Computed values

Crystal & System & Method & Local magnetic moment in the atomic spheres of the Ge at 115.92 fs [Bohr magnetons] & Local magnetic moment in the atomic spheres of the Ge at 147.72 fs [Bohr magnetons] & Local magnetic moment in the atomic spheres of the Ge at 179.51 fs [Bohr magnetons] \\
\hline
adsorbate-free Si$_{0.5}$Ge$_{0.5}$(100) with p(2×2) dimer buckling & recoil ejection of Ge from the surface, kick along the outward normal to the Ge atom, which has 3 Ge-Si bonds to the surface and lies 0.05 Å below the highest atom, 1.22 nm² cell at 0 K, one trajectory after a recoil of 8.459 eV & r²SCAN molecular dynamics & 0.66 & 0.72 & 0.74 \\